Computed values

* D019 InTi₃ in P6₃/mmc, #194, Si replacing In (Si_In), 1 in 6: HSE06 average DOS within approximately ±0.4 eV of the Fermi level 0.587 states/eV per atom